Calculated properties

O vacancy with added N near the amorphous SiO$_{2}$/amorphous InGaZnO$_{4}$ interface (model 2), depth in a-SiO$_{2}$ = 0.5 Å, relative to interface 2 / r2SCAN (remark: one site in one model; a metastable level in HSE06; includes a wider rearrangement of the stack; the same calculation in HSE06 missed its lab check) / defect level (+2/+1) above E$_{V}$ of a-InGaZnO$_{4}$: 1.28 eV
V_Ga near the a-Al$_{2}$O$_{3}$/a-InGaZnO$_{4}$ interface, depth in a-InGaZnO$_{4}$ = 2.2 Å, relative to interface 1 / HSE06 (remark: one site in one model; a metastable level; includes a wider rearrangement of the stack; this method missed its lab check) / defect level (+3/+2) above E$_{V}$ of a-InGaZnO$_{4}$: 1.25 eV